Computed values

Formula, Case, Theory, Wiberg bond index of the Si–Ge bond to the leaving group, IAO-derived charge of the silicon center [e], Leaving-germanium IAO charge [e]
the second transition state in the aqueous cleavage of the Si-Ge bond of Si(GeH3)(OH)2-GeH3 (a cluster model of SiGe) by water, "4 further explicit waters, in pure water, associative path; at this point: Si-Ge breaks and H transfer", ωB97M-V/SMD//B3LYP-D4, 0.20, 1.48, -0.36